DFT results

Cs$_{2}$Hg$_{2}$I$_{4}$Br$_{2}$·H$_{2}$O (Pc, No. 7), (021) slab by r2SCAN+rVV10 => E$_{surf}$ 0.22 J/m^2
Na$_{2}$S$_{2}$O$_{7}$ (sodium disulfate) (P$\bar{1}$, No. 2), (010) slab by DFT-r2SCAN => E$_{surf}$ 0.20 J/m^2
BiScTeO6 (P-31c), (2-1-14) surface by DFT-r2SCAN => E$_{surf}$ 0.96 J/m^2
Zn4Ti3Ge3O16 (P-1), (100) surface by DFT-r2SCAN => E$_{surf}$ 1.33 J/m^2
P$_{4}$O$_{6}$ (tetraphosphorus hexaoxide) (P2$_{1}$/m, No. 11), (012) slab by r2SCAN+rVV10 (remark: perhaps lowered by a distortion) => E$_{surf}$ 0.08 J/m^2
CaFeMoSb$_{2}$P$_{6}$O$_{24}$ (R3, No. 146), (01$\bar{1}$2) slab by r2SCAN+U (remark: may be polar) => E$_{surf}$ 0.92 J/m^2
Bi$_{7}$Te$_{8}$Se$_{2}$Cl$_{2}$ (R$\bar{3}$m, No. 166), (0001) slab by r2SCAN+rVV10 => E$_{surf}$ 0.11 J/m^2
rhodium iridium sulfide (Rh$_{2}$IrS$_{4}$) (C2/m, No. 12), (100) slab by r2SCAN+rVV10 => E$_{surf}$ 1.01 J/m^2
hafnium zirconium nitride (HfZr$_{2}$N) (Cmc2$_{1}$, No. 36), (021) slab by DFT-r2SCAN => E$_{surf}$ 2.18 J/m^2
DyPt₃Si₂ (#12), (113̄) face by DFT-r2SCAN => E$_{surf}$ 1.32 J/m^2
AgB$_{3}$O$_{5}$ (Pna2$_{1}$, No. 33), (100) slab by DFT-r2SCAN => E$_{surf}$ 0.85 J/m^2
Sn$_{8}$Al$_{15}$SbO$_{32}$ (P1, No. 1), (001) slab by DFT-r2SCAN => E$_{surf}$ 0.67 J/m^2
Ti3SiC2 (P63/mmc), (20-21) surface by DFT-r2SCAN => E$_{surf}$ 2.22 J/m^2
CsPt2Te3 (Pmmn), (101) surface by r2SCAN+rVV10 => E$_{surf}$ 0.27 J/m^2
lithium thallium silver fluoride (Li$_{7}$TlAg$_{32}$F$_{40}$) (P1, No. 1), (011) slab by DFT-r2SCAN (remark: may be polar) => E$_{surf}$ 0.52 J/m^2
Sc-Hf-Pt compound ScHfPt$_{2}$ (Fm$\bar{3}$m, No. 225), (331) slab by DFT-r2SCAN => E$_{surf}$ 1.44 J/m^2
KBa3CdAsS3 (R3m), (0001) surface by DFT-r2SCAN (remark: may be polar) => E$_{surf}$ 0.28 J/m^2
Hf3Pd2CuInSn2 (P3m1), (11-20) surface by DFT-r2SCAN => E$_{surf}$ 1.89 J/m^2
B4AsP3 (I-42m), (116) surface by DFT-r2SCAN (remark: may be polar) => E$_{surf}$ 1.99 J/m^2
Zr-Mn-Al compound ZrMnAl (Imma, No. 74), (013) slab by DFT-r2SCAN => E$_{surf}$ 1.88 J/m^2
CdS (cadmium sulphide) (P6$_{3}$/mmc, No. 194), (11$\bar{2}$3) slab by r2SCAN+rVV10 => E$_{surf}$ 0.85 J/m^2
RuAsP (P2$_{1}$/c, No. 14), (11$\bar{1}$) slab by DFT-r2SCAN => E$_{surf}$ 1.76 J/m^2
hafnium zirconium germanide (HfZr$_{2}$Ge) (P4$_{2}$/n, No. 86), (211) slab by DFT-PBEsol => E$_{surf}$ 2.01 J/m^2
AlCoYLaO$_{6}$ (P2$_{1}$, No. 4), (11$\bar{2}$) slab, ISPIN = 1 by DFT-r2SCAN => E$_{surf}$ 1.60 J/m^2
tungsten molybdenum germanide (W$_{2}$MoGe) (P4/nmm, No. 129), (001) slab by DFT-r2SCAN => E$_{surf}$ 1.22 J/m^2
beta-Mn-type Al$_{2}$Mo$_{3}$C, (321) slab by DFT-r2SCAN => E$_{surf}$ 2.36 J/m^2
NiAl6TiO12 (R-3), (0001) surface by DFT-r2SCAN => E$_{surf}$ 1.66 J/m^2
Ac$_{3}$AsSe$_{3}$ (R3c, No. 161), (10$\bar{1}$0) slab by DFT-r2SCAN => E$_{surf}$ 0.78 J/m^2
Hf-Mo compound HfMo$_{7}$ (C2/m, No. 12), (010) slab by DFT-r2SCAN => E$_{surf}$ 2.85 J/m^2
HfZrO$_{4}$ (HZO) (P$\bar{4}$m2, No. 115), (001) slab by DFT-r2SCAN => E$_{surf}$ 1.41 J/m^2
iron manganese silicide (Fe$_{2}$MnSi) (P4$_{2}$/mmc, No. 131), (100) slab by DFT-r2SCAN => E$_{surf}$ 2.07 J/m^2
Ag$_{3}$SBr (silver sulfide bromide) (Cmcm, No. 63), (100) slab by DFT-r2SCAN (remark: perhaps lowered by a distortion) => E$_{surf}$ 0.23 J/m^2